{"compound": "n = 3 Ruddlesden–Popper Ti3Sr4O10", "system": "aluminum substituting for titanium (AlTi)", "method": "the study of a defect (r2SCAN, against HSE06's band edges, with one trapped carrier's self-interaction removed)", "defect's formation energy in mid-gap, under the growth that favours it [eV]": -0.20}
{"compound": "HfSiO4", "space_group": "I41/amd", "method": "r2SCAN, Reuss's bound at 300 K", "Reuss bulk modulus at 300 K by r2SCAN [GPa]": 228.3}